Calculations on the reaction SiCl4 → SiCl3* + Cl* on dried non-crystalline SiO₂ featuring exposed, strained Si sites and free OH groups at an areal density of 1.4 nm⁻² (1.45 nm² cell) with rev-vdW-DF2//r2SCAN+rVV10 (remark: not checked against measurements; one patch of a glass that a learned potential made; the slab has a lower form) yield a reaction energy from the separated reactants to the adsorbed products of -2.94 eV.
With r2SCAN+rVV10//rev-vdW-DF2, we obtain for SiH₃N(CH₃)₂* → N(CH₃)₂* + SiH₃* on Mo(321) (remark: not checked against measurements) a reaction energy with each species adsorbed separately of -1.16 eV.
Calculations on the reaction Ru(CH3C(O)CHC(CH2)O)(acac)2* → Ru(acac)2* + CH3C(O)CHC(CH2)O* on Ru(0001) (acac: acetylacetonate) with rev-vdW-DF2 (remark: this method puts whole depositions too far uphill; close to its periodic image, so may depend on the cell's size) yield a reaction energy with each species adsorbed separately of -0.54 eV.
Calculations on the etch step (*Si)SiF3 → *SiF + SiF2(g) (SiF2 leaving; once the site has reacted with 2 F2) on Si(111) with one F on each top Si atom (1.15 nm² cell) with RPBE//r2SCAN+rVV10 (remark: not checked against measurements; an adsorbed atom starts beneath the surface) yield a reaction energy with the products still adsorbed of 1.15 eV.
Calculations on the reaction Si-Si + H2O → Si-OH + H-Si of one molecule with one Si-Si bond in amorphous SiOₓ with x = 1.5 (modelled as Si44O66) (at one 2.33 Å bond picked as typical, with the attacked Si bonded to 3 O and 1 Si, and the leaving Si to 1 O and 3 Si at angles of 104°, 108° and 114° to the bond) with rev-vdW-DF2 on r2SCAN+rVV10 geometries (remark: the same calculation in r2SCAN+rVV10 missed its lab check on reaction energies; the glass is a bond-switching model) yield an overall reaction energy from the free gas molecule and guest-free glass to the product (negative if downhill) of -0.40 eV.
Calculations on the reaction RuCpEt(CO)2 → Ru(C5H5)(CO)2* + Et* (RuCpEt(CO)2 = dicarbonyl(cyclopentadienyl)(ethyl)ruthenium) on bare Pt(111) (1.07 nm² cell) with r2SCAN+rVV10 (remark: not checked against measurements; its electronic state is in doubt) yield a reaction energy from the separated reactants to the adsorbed products of -3.78 eV.
Calculations on I atom transfer from adsorbed SiHI₂ to the Si-terminated CoSi₂(111) surface, leaving SiHI* with RPBE//rev-vdW-DF2 (remark: not checked against measurements) yield a reaction energy with each species adsorbed separately of -0.44 eV.
Calculations on H atom transfer from adsorbed RuHF₄ to the Al-terminated RuAl(100) surface, leaving RuF₄* with rev-vdW-DF2 (remark: this method puts whole depositions too far uphill) yield a reaction energy with each species adsorbed separately of -0.23 eV.
Calculations on C₂H₅* → CH₃* + CH₂* on W(110) with r2SCAN+rVV10//rev-vdW-DF2 (remark: not checked against measurements) yield a reaction energy with each species adsorbed separately of -0.73 eV.
With ωB97M-V//r2SCAN+rVV10, we obtain for the reaction Mo(CO)6 → Mo(CO)5* + CO at a full inhibitor layer of ethanol (bound by EtOH + OH* → C2H5O* + H2O; 5.4 per nm²) on a-Al₂O₃ (7.2 OH/nm²) (1.11 nm² cell) (remark: not checked against measurements; a surface atom is drawn up, over an unknown barrier; one patch of a glass that a learned potential made; the slab has a lower form) a reaction energy from the separated reactants to the adsorbed products of 1.65 eV and a net reaction energy with reactants and products at infinite separation of 1.75 eV.
With r2SCAN+rVV10//rev-vdW-DF2, we obtain for the reaction Sc(Me-amd)2* → Sc(Me-amd)* + Me-amd* on Al/Sc-terminated Al3Sc(111) (Me-amd: N,N'-dimethylacetamidinate) (remark: this method puts whole depositions too far uphill) a reaction energy with each species adsorbed separately of 0.53 eV.
With RPBE//r2SCAN+rVV10, we obtain for the ligand transfer F* + SiCl4 → Cl* + SiFCl3, which hands Cl to a top Al atom (originally bonded to 6 F; already with 1 Cl in place of as many F) on alpha-AlF₃ (011̄2), 6-fold coordinated site (1.92 nm² cell) (remark: not checked against measurements; the product has a lower form) a reaction energy ΔE = E(separated products) − E(separated reactants) of 1.28 eV and a desorption energy of the product molecule of 0.07 eV.
With optB88-vdW//rev-vdW-DF2, we obtain for the elementary step CH₃N(CH)CH₂* + * → CH₃N(CH)CH* + H* on Ir(111) (remark: not checked against measurements) a reaction energy with each species adsorbed separately of -0.16 eV.
Calculations on H atom transfer from adsorbed CHNH₂ to the Al-terminated Al₃Ta(110) surface, leaving CNH₂* with rev-vdW-DF2 (remark: not checked against measurements) yield a reaction energy with each species adsorbed separately of 0.79 eV.
With RPBE//rev-vdW-DF2, we obtain for the Al(CH₃)ClI* → Al(CH₃)Cl* + I* step on the Al-terminated γ-TiAl(110) slab (remark: this method puts whole depositions too far uphill) a reaction energy with each species adsorbed separately of -0.03 eV.
With r2SCAN+rVV10//rev-vdW-DF2, we obtain for the elementary step CH₃CCC(CH₃)O* → CH₃CCCCH₃* + O* at the Al/Ni-terminated (110) surface of NiAl (remark: not checked against measurements) a reaction energy with each species adsorbed separately of -0.34 eV.
With optB88-vdW//rev-vdW-DF2, we obtain for the reaction Ru(chd)(CO)3* → Ru(chd)(CO)2* + CO* on Ru/Si-terminated CsCl-type RuSi(110) (chd: 1,3-cyclohexadiene) (remark: this method puts whole depositions too far uphill) a reaction energy with each species adsorbed separately of -2.24 eV.
Calculations on the reaction Si-C + H2 → Si-H + H-C of one molecule with one Si-C bond in amorphous silicon oxycarbide with 9% C and no H (modelled as Si42C10O64) (at one 1.98 Å bond picked for a low transition state and for a low product, with the attacked Si bonded to 3 O and 1 C, and the leaving C to 4 Si at angles of 108°, 108° and 120° to the bond) with r2SCAN+rVV10 (remark: this method missed its lab check on reaction energies; the glass is a bond-switching model) yield an overall reaction energy from the free gas molecule and guest-free glass to the product (negative if downhill) of -1.30 eV.
Calculations on H loss from CH₂N* to give HCN* and H* on the N-terminated (101̄1) facet of epsilon-TaN with optB88-vdW//rev-vdW-DF2 (remark: not checked against measurements) yield a reaction energy with each species adsorbed separately of -0.73 eV.
With RPBE//rev-vdW-DF2, we obtain for the elementary reaction Rh(acac)3(ads) + O(ads) → Rh(CH₃C(O)CHC(CH₂)O)(acac)2(ads) + OH(ads) on the Rh(111) surface (acac: acetylacetonate) (remark: this method puts whole depositions too far uphill) a reaction energy with each species adsorbed separately of 0.53 eV.
With optB88-vdW//rev-vdW-DF2, we obtain for the elementary step BHCl* + * → BH* + Cl* on Cu(111) (remark: not checked against measurements) a reaction energy with each species adsorbed separately of 0.02 eV.
With ωB97M-V//r2SCAN+rVV10, we obtain for the reaction Hf(NMe2)4 → HfC8H24N4(H)* (in which the surface's O-H bond parts, with what it took from the surface in brackets; Hf(NMe2)4 = tetrakis(dimethylamido)hafnium) at a full inhibitor layer of trimethoxy(phenyl)silane (bound by SiPh(OMe)3 + H* → SiC8H11O2* + CH4O; 2.5 per nm²), less one molecule per cell, on amorphous HfO2 with 6.7 OH per nm² (1.19 nm² cell) (remark: not checked against measurements; a product has no bond to the surface, and might desorb; one patch of a glass that a learned potential made; the reference layer relaxed to a lower form) a reaction energy from the separated reactants to the adsorbed products of -0.63 eV.
Calculations on the formation of Mo(NH)* and F* from Mo(NH)F* on the Mo/N-terminated β-Mo₂N(001) slab with r2SCAN+rVV10//rev-vdW-DF2 (remark: this method puts whole depositions too far uphill; the program warned about an electronic state) yield a reaction energy with each species adsorbed separately of 1.16 eV.